[RPBE] CoPZr₂ (0 1 0) (P2₁/m, No. 11), t_film = 5.5 Å: electronic DOS in a window of about ±0.2 eV centered on the Fermi energy = 0.995 states/eV per atom